First-principles data

compound, space group, case, functional, remark, surface formation energy [J m⁻²]
Mn2Cu, Immm, (110)-oriented surface, r2SCAN meta-GGA, -, 1.6
MgV2O5, Cmcm, (023)-oriented surface, r2SCAN meta-GGA, -, 0.9
ScIr3B, Pm-3m, (221)-oriented surface, r2SCAN meta-GGA, -, 2.3
Cr2Mn3H5, P-3m1, (0001)-oriented surface, r2SCAN meta-GGA, -, 1.1
ordered HfTe0.5Se0.5, P-6m2, (20-23)-oriented surface, r2SCAN meta-GGA, -, 1.3
YMnAl4, F-43m, (311)-oriented surface, r2SCAN meta-GGA, -, 1.1
V5Te4, C2/m, (20-1)-oriented surface, r2SCAN+rVV10, -, 0.4
MgNiTi4N6, P21/m, (10-3) surface, r2SCAN meta-GGA, -, 1.4
KNa2P, Fm-3m, (100)-oriented surface, r2SCAN meta-GGA, -, 0.4
NiAl2GeO6, R3, (10-17)-oriented surface, r2SCAN meta-GGA, may be polar, 1.9
Ag2BeSiO4, I-4, (101)-oriented surface, r2SCAN meta-GGA, may be polar, 0.9
EuYBiAuO6, P-1, (110)-oriented surface, r2SCAN meta-GGA, -, 0.6
P3N5, Pnnm, (110)-oriented surface, r2SCAN meta-GGA, -, 0.9
MgTiWO6, P3, (10-12)-oriented surface, r2SCAN meta-GGA, -, 1.0
MoS4, Pm, (010)-oriented surface, r2SCAN+rVV10, -, 0.1
VPdAu, Imm2, (001)-oriented surface, r2SCAN meta-GGA, -, 1.6
InGaGe2Te, C2221, (041) surface, r2SCAN+rVV10, -, 0.7
K3Sr5Nb4V4O24, C2, (11-1)-oriented surface, r2SCAN meta-GGA, may be polar, 1.0
GdFe5Al4, Pmmm, (111)-oriented surface, r2SCAN meta-GGA, -, 1.3
AgIn(SeO4)2, C2/m, (001)-oriented surface, r2SCAN meta-GGA, may be polar, 0.9
NiMn2O4, P4122, (210)-oriented surface, r2SCAN+U, -, 1.4
Y2Co3Ru, R-3m, (0001)-oriented surface, r2SCAN meta-GGA, -, 1.7
Zn4Ge5As6Te, F-43m, (110) surface, r2SCAN meta-GGA, -, 0.6
Ba3Mg2In3, Cmcm, (021)-oriented surface, r2SCAN meta-GGA, -, 0.5